Computed values

formula, symmetry, functional, result
BaO8Si2Y2, #143, DFT-r2SCAN, E_form -3.38 eV/atom
Br5Cu2In6O5, #63, DFT-r2SCAN, absolute reflectance anisotropy between polarizations at 555 nm 32 points